First-principles data

LiMg2RuH7 in P6_3/mmc, no. 194, H self-interstitial (H_i), in equilibrium with the phases into which the crystal would decompose
functional: r2SCAN with HSE06 band edges
defect formation energy at the valence band maximum (q = +1): -1.55 eV
defect formation energy at the valence band maximum (q = -1): 4.54 eV

α-PbO in P4/nmm, interstitial Li
functional: r2SCAN+rVV10 with HSE06 band edges
(1+/0) thermodynamic transition level above the valence band edge: 1.87 eV
(1+/0) thermodynamic transition level below the conduction band edge: 0.02 eV

SrTiO3, Sr vacancy migration, tetragonal, q=-2
functional: RPA+ on HSE06's orbitals
remark: In 80 sites r2SCAN's value is 4.28 eV, so it may not be converged with the cell's size; r2SCAN's value in the smaller cell, where this and the later corrections are taken, differs from the larger cell's by 0.20 eV; not checked against measurements
migration barrier for a second-nearest-neighbor hop of 3.91 Å: 4.22 eV

alpha-quartz SiO2, F substitutional on O adjacent to a C substitutional on O (FO–CO)
functional: DFT (r2SCAN)
remark: C_O–F_O(+1) has rearranged away from the named sites; C_O–F_O(0) has rearranged away from the named sites
(1+/0) thermodynamic transition level above the valence band edge: 0.65 eV